DFT results

r²SCAN+rVV10 predicts that the reaction Si-H* + ZrCl4 → Si-ZrCl3* + HCl (ligand exchange on a hydrogen-ended surface) on Si(111):H (one H per top-layer Si) (periodic cell with a 1.15 nm² cross section) has a length of the new Zr-Si bond in the product of 2.73 Å. r²SCAN+rVV10 predicts that the reaction Si-H* + Zr(NMe2)4 → Si-Zr(NMe2)3* + HNMe2 (ligand exchange on a hydrogen-ended surface) on H:Si₀.₅Ge₀.₅(100)-2×1 (two H per dimer, one on each atom) (1.22 nm² slab cell) (remark: one random arrangement of the alloy) has a length of the new Zr-Si bond in the product of 2.82 Å.